Simulation summary

Within vdW-DF3-opt2, CaAg₂Te₂ (P3̄m1, #164) is found to have a calculated bandgap energy of 0.91 eV. Within PET-OMAD-S+D3(BJ) (machine-learned potential), Ba₃SrC₈ (C2, #5) is found to have a lowest ω_opt(Γ) (< 0 if imaginary) of 53.93 cm^-1. Within r²SCAN, AlB4N4P (R3m) (+2.4% shear strain between [11-20] and [1-100]) is found to have a lowest ω_opt(Γ) (< 0 if imaginary) of 169.4 cm^-1. Pb₃HgSe₃Te (R3m, #160) was studied in GFN1-xTB (tight binding), where its lowest ω_opt(Γ) (< 0 if imaginary) equals 51.47 cm^-1. Within PBEsol, Zr₂TaNbGe₂ (P4̄m2, #115) is found to have an electron-phonon resistivity at 300 K of 18.5 micro-ohm cm. GaIBr (C2/m, #12) was studied in LDA, where its reciprocal of the direction-averaged inverse hole effective mass equals 0.618 m0, its G_VRH equals 7.85 GPa, its VRH Young's modulus equals 20.14 GPa, its max. Γ phonon freq. (computed cell) equals 296.3 cm^-1 and its Poisson's ratio (Hill) equals 0.283. RaInO₆I (P312, #149) was studied in r2SCAN+D3(BJ)-ATM, where its lowest ω_opt(Γ) (< 0 if imaginary) equals 79.84 cm^-1, its average high-frequency dielectric constant equals 3.200 and its long-wavelength refractive index n∞ averaged over polarisation directions equals 1.789. FrYSe₂ (R3̄m, #166) (under uniaxial strain of -0.8% in the [112̄0] direction) was studied in HSE06 (remark: without LO-TO splitting), where its highest phonon wavenumber at q = 0 (without LO–TO splitting) equals 204 cm^-1. Within r²SCAN, CaMgS₂ (R3̄m, #166) is found to have a calculated minimum direct energy gap of 4.192 eV. BaSrOsH₆ (F4̄3m, #216) was studied in HISS, where its effective mass of electrons equals 1.00 m0. BaO3 (Aea2) was studied in optB88-vdW, where its ΔHf equals -1.72 eV atom⁻¹. When Ni3Al (Pm-3m) is measured, the saturation moment per atom is 0.0563 μB (magnetization measurement). γ′-trinickel aluminide (Pm3̄m, #221) was studied in AM05, where its net spin moment equals 0.16 μB per atom. TiMoSi₃C₅ (P3m1, #156) was studied in r²SCAN, where its lattice constant a equals 3.134 Å, its lattice parameter c equals 13.41 Å, its mass density equals 4.194 g/cm³ and its mean nearest-neighbour distance equals 1.920 Å. Within MS1, GaAl3N2Sb2 (P3m1) (remark: doubtful: it relaxed to a cell whose proportions differ from the given one's by over 8%) is found to have a volume of 17.1 A^3/atom. SrSiAs₂ (I4̄2d, #122) was studied in PBEsol (remark: without LO-TO splitting), where its highest phonon wavenumber at q = 0 (without LO–TO splitting) equals 401 cm^-1. YInS₃ (Pnma, #62) was studied in r²SCAN, where its lattice constant a equals 7.061 Å, its b-axis length equals 9.670 Å, its lattice parameter c equals 6.480 Å, its mass density equals 4.502 g/cm³, its mean nearest-neighbour distance equals 2.601 Å and its average distance d_avg from Y to the 6 nearest atoms equals 2.809 Å. Within HSE06, Sr2CrNbO6 (C2/m) (at 6 GPa) (remark: not the ground state) is found to have a maximum first-shell O–neighbour separation r_max of 1.956 Å and a volumetric change of -3.073 %. Within r2SCAN+SOC, full-Heusler MnFe₂Si (under uniaxial strain of -0.75% in the [001] direction) is found to have a density of states N(E) averaged over approximately EF ± 0.2 eV of 0.835 states/eV per atom, a highest spin magnetic moment among all atomic sites of 2.821 Bohr magnetons and a largest orbital moment magnitude on any atom of 0.019 Bohr magnetons. Within HSE06, MgBeZn₂Te₄ (R3m, #160) is found to have a lattice constant a of 4.300 Å, a lattice parameter c of 42.62 Å, a mass density of 4.924 g/cm³, a mean nearest-neighbour distance of 2.595 Å, a min. Te–1NN distance of 2.431 Å and a maximum first-shell Te–neighbour separation r_max of 2.805 Å. Within r2SCAN+D3(BJ), LaHF₂ (R3m, #160) is found to have a calculated bandgap energy of 4.79 eV. PtNiCuAl₃ (P3m1, #156) was studied in PBEsol, where its calculated bandgap energy equals 0.00 eV. Within PBEsol, SiGe (P3m1) (+4.5% biaxial strain in the (0001) plane, other dimensions held) is found to have a lowest ω_opt(Γ) (< 0 if imaginary) of 56.51 cm^-1. Within PET-OMat-S (machine-learned potential), Zn₆MgS₆Se (R3m, #160) is found to have a lowest ω_opt(Γ) (< 0 if imaginary) of 30.52 cm^-1. Within PET-OMat-S (machine-learned potential), La₂CuZnN (P4/mmm, #123) is found to have a ΔHf of -0.54 eV atom⁻¹. Li3YP2 (P-3m1) was studied in r²SCAN, where its ΔHf equals -1.18 eV atom⁻¹. Si₅CGe₄ (I4̄m2, #119) was studied in PET-OMAD-S (machine-learned potential), where its B0 equals 92 GPa. Within LDA (VWN), Nb₂WMo (C2/m, #12) is found to have a density of states N(E) averaged over approximately EF ± 0.2 eV of 0.645 states/eV per atom and an average electron speed at the Fermi level of 7.043 10⁵ m/s. Within WC, CuGePS (R3m, #160) (remark: without LO-TO splitting) is found to have a highest phonon wavenumber at q = 0 (without LO–TO splitting) of 400 cm^-1. half-Heusler niobium iron antimonide ((001) in-plane biaxial strain of -1%) was studied in PET-MAD-S 1.6 (machine-learned potential), where its volume equals 17.1 A^3/atom. Pb₄CdTe₅ (I4/m, #87) was studied in r²SCAN, where its volume equals 33.5 A^3/atom. Within LDA, MoPtS₃Te (P3m1, #156) (remark: doubtful: it includes the strain energy of another functional's geometry) is found to have a ΔHf of -0.46 eV atom⁻¹. Experimentally, NiFe (P4/mmm) has a = 2.533, c = 3.582 Å (tetrataenite, X-ray diffraction). Experimentally, NiFe (tetrataenite, P4/mmm) has a density of 8.28 g/cm³. Within r²SCAN, L10 NiFe (P4/mmm, #123) is found to have a lattice constant a of 2.515 Å, a lattice parameter c of 3.526 Å, a mass density of 8.528 g/cm³, a mean nearest-neighbour distance of 2.504 Å, a min. Ni–1NN distance of 2.504 Å and a maximum first-shell Ni–neighbour separation r_max of 2.515 Å.